Computed values

GaPt3Sc4 [R-3m, no. 166], indium on the gallium site, sublattice concentration 1/4 by r²SCAN → density of states within about 0.4 eV of the Fermi energy 0.569 states/eV per atom
In3WTi4 [P4/mmm, no. 123], neutral tungsten-on-titanium antisite (12-fold site), vs. pure elements, 32 atoms/cell by r²SCAN → formation energy E_f 2.21 eV
chalcopyrite ZnSnAs2 [I-42d], Pt substituting for Sn, 1 in 8 by r²SCAN (remark: doubtful) → substitutional energy 1.11 eV
(11-20)-oriented LaSrTeSe surface [R3m, no. 160], film thickness 6.6 Å by HSE06 → calculated energy band gap 0.00 eV